Computed values

Calculations on a two-dimensional crystal of rhombohedral GeO₃Sn in R-3 (1 layer) with HSE06 yield a calculated minimum direct band gap of 4.934 eV.
With PBEsol, we obtain for tetragonal CaFeMnSi₂ in I-4m2 an average DOS within approximately ±0.4 eV of the Fermi level of 0.636 states/eV per atom, a near-EF spin polarization of -29.07 %, a G_VRH of 62.47 GPa, an E_Hill of 158.9 GPa, a C11 of 167.9 GPa and a C12 of 91.01 GPa.
Calculations on Sb on the Pb site in monoclinic Br₄MgPb in P2/m (1 in 4) with PBEsol+SOC yield a net μ_spin per cell of 0.918 μ_B, a maximum spin magnetic moment on a single atom of 0.235 μ_B and a magnitude of the largest atomic orbital magnetic moment of 0.010 μ_B.
With MACE-MPA-0 (machine-learned potential), we obtain for YNbSe4 in C2/c a cell volume per atom of 25.2 Å^3/atom.
With PBEsol, we obtain for NpIrSn in P-62m an average DOS within approximately ±0.2 eV of the Fermi level of 2.326 states/eV per atom, a near-EF spin polarization of 84.99 % and a maximum spin magnetic moment on a single atom of 3.249 μ_B.
With r2SCAN, we obtain for the (110) surface of tetragonal Ba₃O₂ in I4₁md (5.5 Å film) a mean nearest-neighbour (NN) spacing of 2.374 angstrom, a z_max − z_min of the slab's atomic positions of 4.712 angstrom and a minimum atomic pair distance r_min of 2.314 angstrom.
Calculations on the (11-20) surface of rhombohedral BaCu₂Rh in R-3m (8.5 Å film) with HSE06 yield a vacuum work function of 3.04 eV.
With r2SCAN, we obtain for O on the N site (site 4 of 5) in monoclinic ordered Ta₀.₂Nb₀.₈N in Cm (20% O) a unit-cell parameter a of 7.733 angstrom, a length of lattice vector b of 2.946 angstrom, a lattice parameter c of 10.09 angstrom, an average of the 6 shortest interatomic distances from the doping site of 2.253 angstrom and a lattice volume change on a per-atom basis of 0.526 %.